First-principles data

Q: What does LDA give for rhombohedral In2GaAl2P5 (R3m)?
A: The electron effective mass is 0.12 m₀.

Q: What does PBEsol+D3(BJ) give for a sheet of BiSbTe3 (R3m) (2 layers)?
A: The electron effective mass is 0.08 m₀.

Task: estimate the optB88-vdW result for rhombohedral Sb2S3 (antimony trisulfide) (R-3m) (remark: doubtful: the gap is so narrow that the bands may be inverted).
Answer: electron effective mass 0.16 m₀

Q: What does LDA give for orthorhombic Sn2GeSiO8 (Imm2)?
A: The electron effective mass is 0.25 m₀.

Task: estimate the PBEsol result for Cd2HgZnS4 (Amm2).
Answer: electron effective mass 0.08 m₀

Task: estimate the PBE result for triclinic Li3AgMg2C4O12 (P1).
Answer: electron effective mass 1.33 m₀

Task: estimate the GLLB-SC result for trigonal Ca4SbAsSe (P3m1).
Answer: electron effective mass 0.73 m₀

Task: estimate the LDA result for rhombohedral In2ScGaO6 (R3).
Answer: electron effective mass 0.27 m₀

Task: estimate the PW91 result for monoclinic Hf3ZrSn4S16 (P2/m).
Answer: electron effective mass 0.19 m₀

Q: What does vdW-DF-C09 give for a two-dimensional crystal of Zr2TiSnS8?
A: The electron effective mass is 0.38 m₀.

Q: What does LDA give for a two-dimensional crystal of B6C3SeS2?
A: The electron effective mass is 0.48 m₀.

Q: What does PBE give for triclinic YScGeSiO7 (P1)?
A: The electron effective mass is 0.54 m₀.

Q: What does r²SCAN give for a sheet of Mo2SSe2Te (P21/m) (1 layer)?
A: The electron effective mass is 0.55 m₀.

Task: estimate the PBEsol result for tetragonal SrCa3Pb2Ti2O12 (P-4).
Answer: electron effective mass 0.41 m₀

Q: What does PBE give for cubic Pb2AlTaO6 (Fm-3m)?
A: The electron effective mass is 0.27 m₀.

Q: What does LDA give for orthorhombic K2Mg2SbAs (Imma)?
A: The electron effective mass is 0.13 m₀.